- CO2 (R-3m), at 1.5 GPa: HSE06+D3 lattice constant a 5.144 Å, density 1.824 g/cm³, mean NN distance 1.162 Å, min. C–1NN distance 1.162 Å, largest C–ligand distance in the first coordination shell 1.162 Å [measured: CO2 (solid, Pa-3) at ambient pressure: density = 1564 kg/m³ (194.25 K, solid at equilibrium with its vapour)]